Simulation summary

Crystal & Case & Functional & Remark & E$_{seg}$ of In from mid-film, negative = favorable [eV per In] \\
\hline
a free-standing (110) film of 6 cation layers cut from rutile (P42/mnm) SnO2 & 2×1 cell, bare, doped with 2 In for Sn and 1 O vacancy per 43 Å² cell, dopants in the outermost cation layer & LDA on r²SCAN+rVV10 geometries & the same calculation in r2SCAN+rVV10 missed its lab check & -1.072 \\